Computed values

Q: What does HSE06 give for a neutral Sb vacancy in BSbO4 (I-4) (24-atom cell)?
A: The calculated E_gap (HOMO-LUMO) is 0.321 eV, the total magnetization of the cell is 5 μB and the maximum spin magnetic moment on a single atom is 1.064 μB.

Q: What does PBE0@PBE give for the point defect Te_{Br} in BiBr3 (P-31m, no. 162) (8.33% Te)?
A: The calculated E_gap (HOMO-LUMO) is 2.034 eV, the total magnetization of the cell is 1 μB and the maximum spin magnetic moment on a single atom is 0.358 μB.

Task: estimate the rev-vdW-DF2 result for GeSb2Se2Te2 (R3m, no. 160).
Answer: calculated E_gap (HOMO-LUMO) 0.144 eV

Q: What does PBE give for the neutral point defect v_{Si} (site 2 of 3) in SiGe (C2/m, no. 12) (36-atom cell)?
A: The calculated E_gap (HOMO-LUMO) is 0.000 eV.